Calculated properties

PET-OMat-S (machine-learned potential) run on Sn5S2SeTe2 [C2/m] finished: mean atomic volume = 28.5 Å^3/atom